DFT results

| crystal | space group | functional | volume per atom [A^3/atom] |
|---|---|---|---|
| K3Y2NpS6 | No. 12 | r²SCAN+rVV10 | 26.0 |